Computed values

1. the gas-phase dissociation Ti(vinyl)Cl3⁻ → TiCl3⁻ + C2H3: ωB97M-V//ωB97X-D3(BJ) (remark: not checked against measurements; unsure, as CCSD(T) disagrees) E_diss at 0 K 2.82 eV